Calculations on C₆H₁₂N₂PdS₄ (P-1, No. 2) (at 3 GPa) with EV93 yield a reciprocal of the direction-averaged inverse hole effective mass of 2.521 m₀.